{"formula": "amorphous Ga-Zn oxide (Ga:Zn = 1:2)", "case": "O atom (bonded to 1 Ga and 3 Zn; 3.72 Å from the defect) at interstitial H (charge -1; as H on metal; nearest metals Zn at 1.6 Å, Zn at 1.7 Å, Zn at 2.9 Å, Ga at 3.0 Å and Zn at 3.2 Å)", "xc": "HSE06 on r2SCAN geometries", "remark": "such values missed their lab check; a learned potential made the glass; usually not the lowest form at this charge", "¹⁷O QCC (C_Q) [MHz]": -1.82}
{"formula": "amorphous In-Ga-Zn-O (In:Ga:Zn = 5:1:6)", "case": "O atom (bonded to 2 In and 1 Zn at 1.95 to 2.09 Å), undefected host, quenched structure no. 4", "xc": "HSE06 on r2SCAN geometries", "remark": "such values missed their lab check; a learned potential made the glass", "¹⁷O QCC (C_Q) [MHz]": 4.63}
{"formula": "amorphous In-Ga-Zn-O (In:Ga:Zn = 1:3:2)", "case": "O atom (neighbours Ga at 1.94 Å (which has 4 O), Ga at 1.94 Å (4 O), Zn at 2.11 Å (4 O), In at 2.24 Å (5 O); 3.72 Å from the defect) at an O vacancy (charge +2; the missing O was bonded to 2 In, 1 Ga and 1 Zn; nearest metals Ga at 2.1 Å, In at 2.3 Å, Zn at 2.5 Å, In at 2.7 Å and Ga at 3.6 Å)", "xc": "LAK on r2SCAN geometries", "remark": "such values missed their lab check; a learned potential made the glass; includes a lasting rearrangement of the glass", "¹⁷O QCC (C_Q) [MHz]": -2.23, "asymmetry η_Q of the quadrupole coupling tensor": 0.54}
{"formula": "amorphous In-Ga-Zn-O (In:Ga:Zn = 5:1:3)", "case": "O atom (bonded to 3 In and 1 Ga at 1.92 to 2.41 Å), undefected host, quenched structure no. 3", "xc": "LAK on r2SCAN geometries", "remark": "such values missed their lab check; a learned potential made the glass", "¹⁷O QCC (C_Q) [MHz]": -1.96}
{"formula": "amorphous In-Ga-Zn-O (In:Ga:Zn = 1:1:4)", "case": "O atom (bonded to 1 In, 1 Ga and 1 Zn; 2.57 Å from the defect) at interstitial H (charge -1; as H on metal; nearest metals Ga at 1.6 Å, In at 2.2 Å, Zn at 2.5 Å, In at 3.4 Å and Ga at 3.5 Å)", "xc": "LAK on r2SCAN geometries", "remark": "such values missed their lab check; a learned potential made the glass; usually not the lowest form at this charge; includes a lasting rearrangement of the glass", "¹⁷O QCC (C_Q) [MHz]": 4.92}
{"formula": "amorphous In-Ga-Zn-O (In:Ga:Zn = 1:3:6)", "case": "O atom (bonded to 4 Zn; 3.21 Å from the defect) at interstitial H (charge +1; as a hydroxyl; nearest metals Zn at 2.2 Å, Zn at 2.4 Å, Zn at 2.4 Å, Ga at 2.6 Å and Zn at 2.8 Å)", "xc": "r2SCAN", "remark": "such values missed their lab check; a learned potential made the glass; includes a lasting rearrangement of the glass; the sign means little, as η is near 1", "¹⁷O QCC (C_Q) [MHz]": 2.20, "asymmetry η_Q of the quadrupole coupling tensor": 0.94}
{"formula": "non-crystalline Ga-Zn oxide of metal composition Ga:Zn = 1:1", "case": "O atom (bonded to 2 Ga and 1 Zn at 1.83 to 1.98 Å) (the lower in coupling of 2 such), undefected host, quenched structure no. 1", "xc": "r2SCAN", "remark": "such values missed their lab check; a learned potential made the glass", "¹⁷O QCC (C_Q) [MHz]": 4.57, "asymmetry η_Q of the quadrupole coupling tensor": 0.10}
{"formula": "amorphous InGaZnO4 generated with a cooling rate of 3 K/ps", "case": "O atom (neighbours Ga at 1.80 Å (which has 4 O), Ga at 1.85 Å (4 O), In at 2.16 Å (6 O); 3.65 Å from the defect) at an O vacancy holding one H (charge +1; as H on metal; the missing O was bonded to 1 In, 1 Ga and 2 Zn; nearest metals Zn at 1.8 Å, In at 2.2 Å, Zn at 2.3 Å, Zn at 3.0 Å and Ga at 3.1 Å)", "xc": "LAK on r2SCAN geometries", "remark": "such values missed their lab check; a learned potential made the glass", "¹⁷O QCC (C_Q) [MHz]": 4.90, "asymmetry η_Q of the quadrupole coupling tensor": 0.39}
{"formula": "non-crystalline In-Ga oxide of metal composition In:Ga = 1:1", "case": "O atom (bonded to 1 In and 2 Ga; 3.05 Å from the defect) (the higher in coupling of 2 such) at an O vacancy (charge +2; the missing O was bonded to 1 In and 2 Ga; nearest metals In at 2.1 Å, Ga at 2.2 Å, Ga at 2.3 Å, Ga at 2.7 Å and Ga at 3.2 Å)", "xc": "r2SCAN", "remark": "such values missed their lab check; a learned potential made the glass; includes a lasting rearrangement of the glass", "¹⁷O QCC (C_Q) [MHz]": 6.61, "asymmetry η_Q of the quadrupole coupling tensor": 0.12}
{"formula": "amorphous In-Ga-Zn-O (In:Ga:Zn = 3:1:1)", "case": "O atom (bonded to 2 In and 2 Zn; 3.87 Å from the defect) at interstitial H (charge -1; as a hydroxyl; nearest metals In at 2.5 Å, Zn at 2.7 Å, In at 2.7 Å, In at 2.8 Å and Zn at 3.1 Å)", "xc": "r2SCAN", "remark": "such values missed their lab check; a learned potential made the glass; it may ionize in a larger cell; metals trap two of the electrons, and in HSE06 such forms are almost never as stable as charge +1", "¹⁷O QCC (C_Q) [MHz]": 2.69, "asymmetry η_Q of the quadrupole coupling tensor": 0.87}
{"formula": "amorphous In-Ga-Zn-O (In:Ga:Zn = 10:1:1)", "case": "O atom (bonded to 2 In, 1 Ga and 1 Zn; 3.18 Å from the defect) at interstitial H (charge -1; as H on metal; nearest metals In at 1.8 Å, In at 2.0 Å, Ga at 3.2 Å, In at 3.3 Å and Zn at 3.5 Å)", "xc": "r2SCAN", "remark": "such values missed their lab check; a learned potential made the glass; usually not the lowest form at this charge", "¹⁷O QCC (C_Q) [MHz]": 3.10, "asymmetry η_Q of the quadrupole coupling tensor": 0.57}
{"formula": "non-crystalline In-Zn oxide of metal composition In:Zn = 1:3", "case": "O atom (bonded to 1 In and 3 Zn; 2.87 Å from the defect) at interstitial H (charge -1; as H on metal; nearest metals Zn at 1.6 Å, Zn at 1.8 Å, Zn at 1.8 Å, Zn at 2.5 Å and Zn at 3.3 Å)", "xc": "LAK on r2SCAN geometries", "remark": "such values missed their lab check; a learned potential made the glass; usually not the lowest form at this charge", "¹⁷O QCC (C_Q) [MHz]": 3.08}
{"formula": "non-crystalline Ga-Zn oxide of metal composition Ga:Zn = 2:1", "case": "O atom (bonded to 3 Ga; 3.24 Å from the defect) at an O vacancy (charge 0; the missing O was bonded to 2 Ga and 1 Zn; nearest metals Ga at 1.5 Å, Ga at 1.7 Å, Zn at 2.2 Å, Ga at 3.2 Å and Ga at 3.3 Å)", "xc": "HSE06 on r2SCAN geometries", "remark": "such values missed their lab check; a learned potential made the glass", "¹⁷O QCC (C_Q) [MHz]": 5.73}
{"formula": "amorphous In-Ga-Zn oxide (In:Ga:Zn = 2:1:1)", "case": "O atom (bonded to 2 In and 1 Ga at 1.80 to 2.31 Å), defect-free, quenched sample 6", "xc": "r2SCAN with semicore states", "remark": "such values missed their lab check; a learned potential made the glass", "¹⁷O QCC (C_Q) [MHz]": 4.87}
{"formula": "non-crystalline In-Zn oxide of metal composition In:Zn = 1:5", "case": "O atom (bonded to 3 Zn; to 1 In and 3 Zn without the defect; 2.88 Å from the defect) at interstitial H (charge -1; as a hydroxyl; nearest metals In at 2.3 Å, Zn at 2.4 Å, Zn at 2.5 Å, Zn at 2.5 Å and Zn at 2.6 Å)", "xc": "HSE06 on r2SCAN geometries", "remark": "such values missed their lab check; a learned potential made the glass; metals trap two of the electrons, and in HSE06 such forms are almost never as stable as charge +1", "¹⁷O QCC (C_Q) [MHz]": 3.04}
{"formula": "amorphous In-Ga-Zn oxide (In:Ga:Zn = 2:3:1)", "case": "O atom (bonded to 2 In and 2 Ga; 2.74 Å from the defect) at interstitial H (charge +1; as a hydroxyl; nearest metals Ga at 2.4 Å, In at 2.6 Å, In at 2.9 Å, Zn at 3.0 Å and Ga at 3.1 Å)", "xc": "r2SCAN", "remark": "such values missed their lab check; a learned potential made the glass; includes a lasting rearrangement of the glass", "¹⁷O QCC (C_Q) [MHz]": 2.45, "asymmetry η_Q of the quadrupole coupling tensor": 0.77}
{"formula": "non-crystalline In-Zn oxide of metal composition In:Zn = 5:1", "case": "O atom (bonded to 3 In and 1 Zn; 2.59 Å from the defect) at an O vacancy holding one H (charge +1; as H on metal; the missing O was bonded to 4 In and 1 Zn; nearest metals Zn at 1.9 Å, In at 2.4 Å, In at 2.6 Å, In at 2.8 Å and In at 2.8 Å)", "xc": "LAK on r2SCAN geometries", "remark": "such values missed their lab check; a learned potential made the glass", "¹⁷O QCC (C_Q) [MHz]": 3.35}
{"formula": "non-crystalline In-Ga oxide of metal composition In:Ga = 1:2", "case": "O atom (bonded to 1 In and 2 Ga at 1.85 to 2.08 Å), undefected host, quenched structure no. 2", "xc": "LAK on r2SCAN geometries", "remark": "such values missed their lab check; a learned potential made the glass", "¹⁷O QCC (C_Q) [MHz]": 4.89}
{"formula": "amorphous In-Ga-Zn-O (In:Ga:Zn = 2:2:1)", "case": "O atom (bonded to 1 In, 2 Ga and 1 Zn; 2.97 Å from the defect) at interstitial H (charge -1; as a hydroxyl; nearest metals Zn at 2.4 Å, In at 2.7 Å, In at 2.8 Å, Ga at 2.9 Å and In at 3.1 Å)", "xc": "HSE06 on r2SCAN geometries", "remark": "such values missed their lab check; a learned potential made the glass; metals trap two of the electrons, and in HSE06 such forms are almost never as stable as charge +1", "¹⁷O QCC (C_Q) [MHz]": -2.64}
{"formula": "amorphous In-Ga-Zn-O (In:Ga:Zn = 4:1:1)", "case": "O atom (bonded to 4 In; 3.04 Å from the defect) at an O vacancy holding one H (charge +1; as H on metal; the missing O was bonded to 2 In, 1 Ga and 1 Zn; nearest metals In at 2.1 Å, Ga at 2.1 Å, In at 2.2 Å, Zn at 2.4 Å and Zn at 3.4 Å)", "xc": "r2SCAN", "remark": "such values missed their lab check; a learned potential made the glass", "¹⁷O QCC (C_Q) [MHz]": 2.50, "asymmetry η_Q of the quadrupole coupling tensor": 0.41}
{"formula": "non-crystalline In-Zn oxide of metal composition In:Zn = 1:1", "case": "O atom (bonded to 3 In and 1 Zn; 2.62 Å from the defect) at interstitial H (charge -1; as H on metal; nearest metals Zn at 1.6 Å, Zn at 1.8 Å, In at 2.6 Å, In at 2.8 Å and Zn at 3.2 Å)", "xc": "LAK on r2SCAN geometries", "remark": "such values missed their lab check; a learned potential made the glass; usually not the lowest form at this charge; includes a lasting rearrangement of the glass", "¹⁷O QCC (C_Q) [MHz]": -1.80}
{"formula": "amorphous In-Ga-Zn-O (In:Ga:Zn = 3:1:2)", "case": "O atom (bonded to 1 In and 2 Ga; to 2 In and 2 Ga without the defect; 2.95 Å from the defect) at interstitial H (charge +1; as a hydroxyl; nearest metals In at 2.5 Å, Zn at 2.5 Å, Zn at 2.5 Å, Ga at 2.7 Å and Ga at 3.0 Å)", "xc": "LAK on r2SCAN geometries", "remark": "such values missed their lab check; a learned potential made the glass", "¹⁷O QCC (C_Q) [MHz]": 4.51}
{"formula": "amorphous In-Ga-Zn-O (In:Ga:Zn = 1:2:1)", "case": "O atom (bonded to 2 Ga and 1 Zn; 3.11 Å from the defect) at an O vacancy holding two H (charge +2; as one H on metal and a hydroxyl; the missing O was bonded to 1 Ga and 3 Zn; nearest metals Zn at 1.8 Å, Zn at 1.9 Å, Zn at 2.1 Å, Ga at 2.4 Å and In at 3.4 Å)", "xc": "LAK on r2SCAN geometries", "remark": "such values missed their lab check; a learned potential made the glass", "¹⁷O QCC (C_Q) [MHz]": -4.99}
{"formula": "non-crystalline In-Zn oxide of metal composition In:Zn = 1:2", "case": "O atom (bonded to 3 In and 1 Zn; 3.77 Å from the defect) at an O vacancy holding two H (charge 0; as two H on metals; the missing O was bonded to 4 In; nearest metals In at 2.3 Å, In at 2.6 Å, In at 2.6 Å, In at 2.8 Å and Zn at 3.0 Å)", "xc": "HSE06 on r2SCAN geometries", "remark": "such values missed their lab check; a learned potential made the glass", "¹⁷O QCC (C_Q) [MHz]": 2.40}